DFT results

BaMg2O3 in Immm by r²SCAN => lowest zone-centre optic mode frequency (negative when imaginary) 112.1 cm^-1, average lattice thermal conductivity at 300 K 10.37 W m-1 K-1, orientation-averaged phonon thermal conductivity at 300 K for isotopically pure material 10.59 W m-1 K-1
Au2ZnSiSe4 in I-4 by r²SCAN (remark: doubtful: the gap is so narrow that the bands may be inverted) => electron effective mass m* 0.05 m_e